Computed values

[DFT-HSE06] amorphous AlSiOx (Al:Si = 56:44) (remark: a learned potential made the glass): calculated band gap E_g including band-tail states = 5.693 eV
[DFT-HSE06] amorphous Si-Ta-O-N (cation ratio Si:Ta = 71:29, N/(N+O) = 0.23) (remark: a learned potential made the glass): calculated band gap E_g including band-tail states = 3.850 eV
[DFT-HSE06] amorphous SrTiO (atomic ratio Sr:Ti:O = 20:20:60) (remark: a learned potential made the glass): calculated E_g including band tails = 4.81 eV
[DFT-HSE06] amorphous Si74Ta26 oxynitride with 14% N (remark: a learned potential made the glass): calculated band gap E_g including band-tail states = 3.767 eV
[DFT-HSE06] amorphous Si59Sc24Al17 oxide (remark: a learned potential made the glass): calculated band gap E_g including band-tail states = 5.746 eV
[DFT-r2SCAN] amorphous AlSiScOx (Al:Si:Sc = 57:34:9) (remark: a learned potential made the glass): calculated band gap E_g including band-tail states = 4.442 eV
[DFT-HSE06] amorphous Si-Al-Y-La-O-N (cation ratio Si:Al:Y:La = 60:26:8:6, N/(N+O) = 0.06) (remark: a learned potential made the glass): calculated band gap E_g including band-tail states = 5.247 eV
[DFT-HSE06] amorphous Si41Al33Ta26 oxynitride with 7% N (remark: a learned potential made the glass): calculated band gap E_g including band-tail states = 4.322 eV
[DFT-HSE06] amorphous Si82Ta18 oxynitride with 11% N (remark: a learned potential made the glass): calculated band gap E_g including band-tail states = 3.880 eV
[DFT-HSE06] amorphous Al-Si-O-N (cation ratio Al:Si = 55:45, N/(N+O) = 0.33) (remark: a learned potential made the glass): calculated band gap E_g including band-tail states = 4.289 eV
[DFT-HSE06] amorphous Si-La-Ti-O-N (cation ratio Si:La:Ti = 49:42:9, N/(N+O) = 0.36) (remark: a learned potential made the glass): calculated band gap E_g including band-tail states = 3.624 eV
[DFT-HSE06] amorphous Mg-Si-O-N (cation ratio Mg:Si = 59:41, N/(N+O) = 0.12) (remark: a learned potential made the glass): calculated band gap E_g including band-tail states = 4.281 eV
[DFT-HSE06] amorphous Si-Al-Ti-O-N (cation ratio Si:Al:Ti = 86:8:6, N/(N+O) = 0.29) (remark: a learned potential made the glass): calculated band gap E_g including band-tail states = 3.375 eV
[DFT-HSE06] amorphous AlSiScLaOx (Al:Si:Sc:La = 45:31:16:8) (remark: a learned potential made the glass): calculated band gap E_g including band-tail states = 5.587 eV
[DFT-r2SCAN] amorphous GeO (atomic ratio Ge:O = 33.3:66.7) (remark: a learned potential made the glass): calculated E_g including band tails = 3.94 eV
[DFT-HSE06] amorphous SiAlTiOx (Si:Al:Ti = 84:11:5) (remark: a learned potential made the glass): calculated band gap E_g including band-tail states = 4.852 eV
[DFT-HSE06] amorphous SiScOx (Si:Sc = 91:9) (remark: a learned potential made the glass): calculated band gap E_g including band-tail states = 6.225 eV
[DFT-HSE06] amorphous Si-Al-Sc-Y-O-N (cation ratio Si:Al:Sc:Y = 50:24:17:9, N/(N+O) = 0.29) (remark: a learned potential made the glass): calculated band gap E_g including band-tail states = 4.521 eV
[DFT-HSE06] amorphous Si-Y-O-N (cation ratio Si:Y = 60:40, N/(N+O) = 0.38) (remark: a learned potential made the glass): calculated band gap E_g including band-tail states = 4.362 eV
[DFT-HSE06] amorphous Si-Al-Y-O-N (cation ratio Si:Al:Y = 41:36:23, N/(N+O) = 0.39) (remark: a learned potential made the glass): calculated band gap E_g including band-tail states = 4.313 eV
[DFT-HSE06] amorphous Si-Sr-Mg-O-N (cation ratio Si:Sr:Mg = 65:18:17, N/(N+O) = 0.1) (remark: a learned potential made the glass): calculated band gap E_g including band-tail states = 4.582 eV
[DFT-HSE06] amorphous Al51Si44La5 oxynitride with 15% N (remark: a learned potential made the glass): calculated band gap E_g including band-tail states = 4.718 eV
[DFT-HSE06] amorphous Si-Al-O-N (cation ratio Si:Al = 87:13, N/(N+O) = 0.33) (remark: a learned potential made the glass): calculated band gap E_g including band-tail states = 4.636 eV
[DFT-HSE06] amorphous Zr2Al2O7 (remark: a learned potential made the glass): calculated E_g including band tails = 5.27 eV
[DFT-HSE06] amorphous Si63Mg37 oxynitride with 21% N (remark: a learned potential made the glass): calculated band gap E_g including band-tail states = 4.396 eV
[DFT-r2SCAN] amorphous SiTaOx (Si:Ta = 62:38) (remark: a learned potential made the glass): calculated band gap E_g including band-tail states = 4.014 eV
[DFT-HSE06] amorphous Si-Al-O-N (cation ratio Si:Al = 79:21, N/(N+O) = 0.14) (remark: a learned potential made the glass): calculated band gap E_g including band-tail states = 4.992 eV
[DFT-HSE06] amorphous Y45Si37Mg18 oxide (remark: a learned potential made the glass): calculated band gap E_g including band-tail states = 5.548 eV
[DFT-r2SCAN] amorphous SiAlOx (Si:Al = 61:39) (remark: a learned potential made the glass): calculated band gap E_g including band-tail states = 4.700 eV
[DFT-r2SCAN] amorphous Si58Al23Sc19 oxide (remark: a learned potential made the glass): calculated band gap E_g including band-tail states = 4.143 eV
[DFT-HSE06] amorphous Al45Ta37Si18 oxide (remark: a learned potential made the glass): calculated band gap E_g including band-tail states = 5.002 eV
[DFT-HSE06] amorphous Al55Y40Si5 oxide (remark: a learned potential made the glass): calculated band gap E_g including band-tail states = 5.237 eV